formula; system; theory; remark; net Ir growth per cycle (200 °C) [atoms/nm²]
thermal ALD of Ir on Ir(111) from Ir(C2H4)2Cp, then CH3OH; doses: 10 Pa for 2 s then 100 Pa for 10 s, with 5 s purges; a mean-field microkinetic model on optB88-vdW//rev-vdW-DF2 (worse than guessing on published processes); "this model missed its lab check; the model has no sink for the precursor's carbon, so any that stays limits growth; no growth of Ir, with solid C favoured; that may be false, as this functional puts deposition too far uphill; not yet steady"; 0.00